First-principles data

## PdCr2O4 in I4_1/amd
r2SCAN results
crystal density: 5.93 g/cm³
formation energy with respect to competing phases: 181 meV per atom
atomization energy per atom: 4.93 eV atom⁻¹
D(EF): 0.26 per eV per atom

## CuMnVO5 in C2/c
r2SCAN+U results
crystal density: 4.37 g/cm³
formation energy with respect to competing phases: 43 meV per atom

## Sr2La3Ge3 in P6_3/mcm
r2SCAN results
crystal density: 5.33 g/cm³
D(EF): 0.07 per eV per atom

## Na2BeB2O5 in C2/c
r2SCAN+rVV10 results
crystal density: 2.59 g/cm³
formation energy with respect to competing phases: -11 meV per atom
atomization energy per atom: 5.89 eV atom⁻¹

## berlinite AlPO4 in P3_121
PBE results
crystal density: 2.46 g/cm³
formation energy with respect to competing phases: 9 meV per atom
atomization energy per atom: 5.85 eV atom⁻¹
measured: density 2.64 g/cm³ (berlinite, natural crystal)

## Gd2AlGe2 in P4/mbm
r2SCAN results
crystal density: 7.49 g/cm³
atomization energy per atom: 4.65 eV atom⁻¹
D(EF): 0.34 per eV per atom

## EuAcBe2Si2 in P63/mmc
r2SCAN results
crystal density: 5.97 g/cm³
formation energy with respect to competing phases: 3 meV per atom
atomization energy per atom: 4.25 eV atom⁻¹
D(EF): 0.47 per eV per atom

## SrPdO3 in Cmcm
PBE results
crystal density: 6.36 g/cm³
atomization energy per atom: 4.35 eV atom⁻¹

## FeAu3F6 in P-31m
r2SCAN+U results
crystal density: 8.00 g/cm³

## BaFe2O4 in C2
r2SCAN+U results
crystal density: 4.66 g/cm³
measured: BaFe2O4 (hexagonal, P63/mmc): density 4.78 g/cm³ (298 K, X-ray)

## Sr2Ir3Zn in P6_3/mmc
r2SCAN results
crystal density: 11.74 g/cm³
atomization energy per atom: 4.71 eV atom⁻¹
D(EF): 0.667 per eV per atom

## Ar4CsKTe in R3m
r2SCAN results
crystal density: 2.20 g/cm³
formation energy with respect to competing phases: 78 meV per atom
atomization energy per atom: 1.02 eV atom⁻¹

## RbTiF5 in P21
r2SCAN+U results
crystal density: 3.41 g/cm³

## Nb3S4 in P6_3/m
r2SCAN results
crystal density: 4.95 g/cm³
formation energy with respect to competing phases: -21 meV per atom
atomization energy per atom: 5.75 eV atom⁻¹
D(EF): 0.48 per eV per atom

## FeGa2Ge in P4_2/mnm
r2SCAN results
crystal density: 7.04 g/cm³
formation energy with respect to competing phases: 117 meV per atom
atomization energy per atom: 3.52 eV atom⁻¹
D(EF): 0.26 per eV per atom

## CaAl2O4 in P2_1/m
r2SCAN results
crystal density: 3.48 g/cm³
formation energy with respect to competing phases: 12 meV per atom
atomization energy per atom: 6.26 eV atom⁻¹
measured: CaAl2O4 (monoclinic, P21/c): density 2.95 g/cm³